Calculated properties

Formula	Space group	System	Functional	Remark	E<sub>vac</sub> − E<sub>CBM</sub> [eV]
Na<sub>5</sub>HCl<sub>4</sub>	I4/mmm, no. 139	(100) face, d<sub>slab</sub> = 3.9 Å	HSE06	-	1.5
ordered Mg<sub>0.25</sub>Cd<sub>0.5</sub>Zn<sub>0.25</sub>O	C2/m, no. 12	(010) face, d<sub>slab</sub> = 6.3 Å	r2SCAN+rVV10	-	4.5
ScSbSe3	R3m	sheet, 1 layer	rVV10	doubtful	5.3
orthorhombic palladium disulfide	Pbca, no. 61	two-dimensional (2D) nanosheet, 2 ML	r2SCAN	-	4.5